Computed values

Formula	Symmetry	Method	Mean atomic volume [Å³/atom]
Ti<sub>2</sub>Sb	I4/mmm	r²SCAN+rVV10	19